DFT results

formula & space group & functional & remark & enthalpy of mixing ΔH$_{mix}$ from the Immm end members YAu$_{2}$Zn$_{5}$ and YPd$_{2}$Zn$_{5}$ [meV per atom] \\
\hline
AuPdYZn$_{5}$ & C2/m & DFT (r2SCAN) & doubtful: it includes the strain energy of another functional's geometry & 5.717 \\